Calculated properties

wurtzite CdSe (space group No. 186), temperature: 600
functional: Boltzmann equation in r2SCAN+rVV10
mean relative phonon linewidth at 600 K (BTE, r2SCAN): 7.01 %

cubic Mg₃CdPo₄ (space group No. 215), temperature: 600
functional: Boltzmann equation in r2SCAN+rVV10
mean relative phonon linewidth at 600 K (BTE, r2SCAN): 5.68 %

orthorhombic Ba₇Sr₂Al₆O₁₈ (space group No. 58), temperature: 600
functional: Boltzmann equation in r2SCAN
mean relative phonon linewidth at 600 K (BTE, r2SCAN): 7.40 %
relative coherence contribution to the lattice thermal conductivity at 600 K (BTE, r2SCAN): 54.00 %